First-principles data

Mo3Si [#223], Pd in solid solution, element-rich limits at μi = μi(pure element) or where a vacancy formation energy reaches zero, other compounds neglected by PBEsol on r²SCAN geometries (remark: not checked against measurements) → equilibrium activation energy for diffusion by the interstitial mechanism, relative to its most stable site (Mo-rich limit) 7.20 eV, equilibrium activation energy for diffusion by the interstitial mechanism, relative to its most stable site (Si-rich limit) 6.34 eV